PW6B95-D3(BJ)//ωB97X-D3(BJ) run on product complex (PC) for the ligand exchange SiCl3CH3(g) + Al(CH3)3(g) → SiCl2(CH3)2(g) + Al(CH3)2Cl(g), spin-zero state (remark: not checked against measurements) finished: enthalpy change from the free reactants at 298 K = -131.7 kJ mol⁻¹
ωB97M-V//ωB97X-D3(BJ) run on reactant complex of the gas-phase protolysis Rh(acac)(cod) + H2O2 → Rh(OOH)(cod) + Hacac, singlet; Hacac: acetylacetone (enol), acac: acetylacetonate, cod: 1,5-cyclooctadiene (remark: not checked against measurements) finished: enthalpy change from the free reactants at 298 K = -31.3 kJ mol⁻¹
ωB97M-V//ωB97X-D3(BJ) run on prereaction complex for the ligand exchange CuI(g) + Al(CH3)2Cl(g) → CuCl(g) + Al(CH3)2I(g), spin-zero state (remark: not checked against measurements) finished: enthalpy change from the free reactants at 298 K = -117.9 kJ mol⁻¹
ωB97M-V//ωB97X-D3(BJ) run on the reactant complex of the gas-phase protolysis Rh(hfac)(CO)2 + N2H4 → Rh(NH2NH)(CO)2 + Hhfac, singlet; Hhfac: hexafluoroacetylacetone (enol), hfac: hexafluoroacetylacetonate (remark: not checked against measurements) finished: enthalpy change from the free reactants at 298 K = -34.0 kJ mol⁻¹